{"compound": "Li4Sr3Si2N6", "space_group": "C2/m", "method": "PBE0", "theoretical minimum direct band gap [eV]": 3.95, "theoretical band gap including spin-orbit coupling [eV]": 3.93, "ρ [g/cm^3]": 3.94, "energy relative to the most stable decomposition products [meV/atom]": -15}
{"compound": "Co3NiCu8", "space_group": "P3m1", "method": "r2SCAN", "remark": "the magnetic order is undecided", "total magnetic moment per atom [μB/atom]": 0.52}
{"compound": "Sr4HfV3O12", "space_group": "Pnnm", "method": "r2SCAN+U", "total magnetic moment per atom [μB/atom]": 0.15}
{"compound": "tetragonal Mn7Ge2Si", "space_group": "I4/mmm, No. 139", "method": "r2SCAN", "total magnetic moment per atom [μB/atom]": 0.00}
{"compound": "tetragonal Ta7W6Bi2 intermetallic", "space_group": "P4/mmm, No. 123", "method": "r2SCAN", "mean atomic volume [Å^3/atom]": 19.5}
{"compound": "tetragonal La2CdSe4 (lanthanum cadmium selenide)", "space_group": "I-42d, No. 122", "method": "r2SCAN+rVV10", "mean atomic volume [Å^3/atom]": 26.1}
{"compound": "monoclinic Hg2BF7", "space_group": "C2/m, No. 12", "system": "(20-1)-oriented surface", "method": "r2SCAN+rVV10", "remark": "the crystal distorts in a learned potential", "semilocal ionization energy [eV]": 9.71, "electron affinity (semilocal DFT) [eV]": 7.05}
{"compound": "monoclinic Au2SiSe3", "space_group": "Cc, No. 9", "method": "PBEsol", "total magnetic moment per atom [μB/atom]": 0.00}
{"compound": "Cd3ZnNb4O14", "space_group": "C2", "system": "(21-1) surface", "method": "PBEsol", "surface energy σ [J m⁻²]": 0.87}
{"compound": "monoclinic CaAl4O7 (calcium aluminum oxide)", "space_group": "C2/c, No. 15", "method": "r2SCAN+rVV10", "formation enthalpy [eV/atom]": -3.35, "expt.": "formation enthalpy = -4023.8 kJ/mol (298 K)"}
{"compound": "tetragonal Hf5Ca3C5O3", "space_group": "P4/mmm, No. 123", "system": "(001)-oriented surface", "method": "PBEsol", "surface energy σ [J m⁻²]": 0.58}
{"compound": "monoclinic Ni13Fe2O16 (nickel iron oxide)", "space_group": "C2/m, No. 12", "method": "HSE06", "total magnetic moment per atom [μB/atom]": 0.00}